Calculated properties

compound, system, theory, remark, equilibrium charge state with EF = E_VBM of InP [e], thermodynamically stable charge state at EF = E_CBM in InP [e]
In vacancy near the In-terminated InP(001)/Al2O3 interface, "9.4 Å into the InP from interface 2, the lower cation-terminated (001) face of InP against Al2O3, at a site bonded to 4 P", r²SCAN, one site in one model; shallow levels aren't counted; the defect moves or rebonds away from this site, 1, -3